Calculated properties

| crystal | symmetry | method | remark | cell volume per atom [A^3/atom] |
|---|---|---|---|---|
| beryllium cobalt silicide (BeCo2Si) | Fm-3m, #225 | PBEsol | - | 9.3 |
| Cs4Ba3Na5 intermetallic | Amm2, #38 | MACE-MPA-0 (machine-learned potential) | doubtful: it relaxed to a cell whose proportions differ from the given one's by over 8% | 68.7 |
| KNa2AsO4 | I-42m | PBEsol | - | 15.0 |
| Fe5Co2 | C2/m | MEAM (force field) | - | 11.5 |